{"formula": "BiMnO4", "sg": "I4_1/amd, tetragonal", "xc": "r²SCAN+U", "elastic stiffness C11 [GPa]": 187, "elastic stiffness C12 [GPa]": 36.2, "elastic stiffness C13 [GPa]": 88.0, "elastic stiffness C33 [GPa]": 317, "elastic stiffness C44 [GPa]": 37.7, "elastic stiffness C66 [GPa]": 9.2}
{"formula": "MoPd6Al", "sg": "P4/mmm, tetragonal", "xc": "DFT (r2SCAN)", "plasma energy [eV]": 2.88, "Fermi-surface rms average of vF [×10⁵ m/s]": 3.35, "ρλ [×10⁻¹⁶ Ω m²]": 22.2, "smallest intraband plasma frequency [eV]": 1.79, "plasma frequency along the direction where it is highest [eV]": 3.29, "resistivity–mean free path product along the best axis [×10⁻¹⁶ Ω m²]": 17.5}